PBEsol run on purple gold (AuAl2), ε = +1% along [111], all other strain components zero finished: softest optical mode frequency at q = 0 (negative if unstable) = 221.7 cm-1
PBEsol run on SnWS5 [C2] finished: shortest Sn–neighbor distance in the first coordination shell = 2.403 Å, d_max from Sn to its first coordination shell = 2.437 Å